* SSeZr (#156), 2D sheet, 3 ML: LDA (remark: doubtful) IP 5.90 eV
* MnFe3 (P-6m2): MEAM (force field) mean atomic volume 11.9 Å³/atom
* C6Si5Sn (#156): PET-MAD-S 1.6 (machine-learned potential) bulk elastic modulus 195 GPa
* Cu2Ge2La (100) surface (#139), 8.4 Å thick: PBEsol electron work function 3.98 eV
* Mg3Cd2ZnSe6 (Cm), P substituting for Se (site 5 of 6), 5.56% P: HSE03 calculated maximum bandgap in the neighbourhood of the Fermi energy 1.633 eV, calculated E_LUMO − E_HOMO 0.492 eV, total spin magnetic moment of the cell 1 μB, largest on-site spin moment 0.277 μB
* Ge2PbPd4Sn (#9): PET-OMAD-S (machine-learned potential) mean atomic volume 17.8 Å³/atom
* Ga2Hf (001) surface (#141), 6.3 Å thick: vdW-DF-C09 electronic density of states near the Fermi level (within about 0.2 eV) 0.404 states/eV per atom
* CsCl-type HgLi (#221), neutral interstitial H (H_i), Hg-rich case, periodic cell with 32 atoms: PBEsol defect formation energy 0.45 eV